DFT results

We ran MACE-MPA-0 (machine-learned potential) on Ag2PbAsI (P3m1) (+1.5% biaxial strain in the (0001) plane) (remark: without LO-TO splitting) and found that its highest zone-center phonon is 171 cm-1.

When SiO2 (Cc) (at 4 GPa) is calculated with RPBE (remark: doubtful), the hole mass (harmonic mean over directions) is 2.893 m_e.